| Compound | Symmetry | Case | Functional | Remark | Result |
|---|---|---|---|---|---|
| magnesite (MgCO3) | - | +2% biaxial strain in the (0001) plane | PET-MAD-S 1.6 (machine-learned potential) | - | energy relative to the unstrained cell 6.415 meV/atom; mean in-plane stress, positive in tension 5.374 GPa |
| hexagonal Li8CoSe6 | P6_3cm | - | PBE | not the ground state; doubtful | largest spin moment on one atom 2.152 μB |
| Ga3Al3N4Sb2 | P3m1 | - | rev-vdW-DF2 | - | calculated band gap 0.0 eV |
| monoclinic CoNiGeSi | P2_1 | +1.5% biaxial strain in the (010) plane | PBEsol | - | longest distance from Si to its first shell of neighbours 2.889 Å; strain normal to the (010) plane -1.367 % |